Computed values

Crystal	Case	Theory	Remark	Result
amorphous HfO2 with 6.7 OH per nm²	surface Hf atom (bonded to 6 O, and to O of the adsorbate; 3.0 Å below the adsorbate-free surface's top heavy atom) beside intact adsorbed H2O, coverage 0.84 per nm²	PBEsol ΔSCF on r²SCAN+rVV10 geometries	its lab check passed, but had no case like this; one small patch, and a learned potential made the glass; less sure for a transition metal in a compound	Hf 4f7/2 binding energy shift relative to the substrate peak 0.34 eV
α-cristobalite SiO₂ (101) with silanol number αOH = 4.9 nm⁻² (single silanols)	Hf atom (in C7H10HfN; bonded to N and 6 C, and to 2 O of the surface) of the adsorbed product of the step O-Hf(C5H5)(NMe2)2* → O-Hf(C5H5)(NMeCH2)* + HNMe2 (earlier: HfCp(NMe2)3 binds at O-H and loses NMe2 as HNMe2), 0.61 nm⁻² coverage	PBEsol ΔSCF on r²SCAN+rVV10 geometries	not checked against measurements; the product may have lower forms; less sure for a transition metal in a compound	ΔEB(Hf 4f7/2) vs. gas-phase CpHf[N(CH3)2]3 (Hf bonded to 3 N and 5 C) 0.65 eV